DFT results

At the r2SCAN+rVV10 level, GeH2F2 in C2/m shows an avg. NN distance rNN of 1.657 Å, a unit-cell edge length a of 6.209 Å and a unit cell dimension b of 3.570 Å.